DFT results

| compound | symmetry | system | method | result |
|---|---|---|---|---|
| tetragonal Al₅Rh₂Ta | I4/mmm | at 6 gigapascals | PBEsol+DMFT | maximum PM-phase persistent d-shell moment 0.033 μB; largest equal-time local magnetic moment of any d shell 1.092 μB; quasiparticle mass enhancement 1/Z 1.041 |
| hexagonal CsAs₄N₃O₆ | P6/mmm | +1.8% shear, axes [1-100] and [11-20] | HSE | average nearest-neighbor distance ⟨dNN⟩ 1.773 Å; minimum first-shell distance around Cs 3.325 Å; distance from Cs to its farthest first-shell neighbor 3.359 Å |
| tetragonal AuFe₂WN | P4/mmm | with the lattice vectors of CrFe₂AuN | GGA-PBEsol | magnetic moment per atom 0.61 μB/atom |
| trigonal GaCr₂BaO₈ | P-3 | ferromagnetic | GGA-PBEsol | magnetic moment per atom 0.08 μB/atom |
| InAl5N6 | P3m1 | -1% biaxial strain in the (0001) plane | PET-MAD-S 1.6 (machine-learned potential) | E(ε) − E(0) 2.679 meV atom⁻¹; mean biaxial stress (tension positive) -3.998 GPa |
| monoclinic C₆H₇NO₃ | P2₁/m | at 3 gigapascals | PET-OMAD-S+D3(BJ) (machine-learned potential) | frequency of the lowest Γ-point optical mode (negative values denote imaginary frequencies) 68.41 1/cm |
| trigonal AgScSe₂ | P-3m1 | - | HSE | electron effective mass 0.60 m0 |
| monoclinic C₂₈H₂₂O₂S₄ | P2₁/c | at 1.5 gigapascals | HLE17 | hole conductivity effective mass (directional harmonic mean) 1.592 m0 |
| orthorhombic CBr₄N₂S₃ | Pna2₁ | - | optB88-vdW | calculated bandgap energy 1.16 eV |
| trigonal CdIn₆Sr₂ | P-3m1 | - | HSE | density of states within about 0.2 eV of the Fermi energy 0.378 states/eV per atom |
| tetragonal AlCu₂Pt | P4/mmm | - | r²SCAN | ΔHf -0.51 eV/atom |
| hexagonal Sn₂Mo | P6₂22 | - | GGA-PBEsol | ΔHf -0.06 eV/atom |